DFT results

bare TiN(100) surface, bis(ethylcyclopentadienyl)ruthenium adsorbed on a full inhibitor layer of HCOOH (bound by HCOOH → CHO2* + ½ H2; 5.6 per nm²), slab cell with a surface area of 1.78 nm² by transition-state theory on rev-vdW-DF2//r2SCAN+rVV10 (remark: not checked against measurements; with estimated vibrations) → molecular desorption activation energy from the local Arrhenius slope at 250 °C 0.59 eV, 150 °C rate constant for desorption as the intact molecule, as log10(k/s⁻¹) 11.1, 250 °C rate constant for desorption as the intact molecule, as log10(k/s⁻¹) 12.5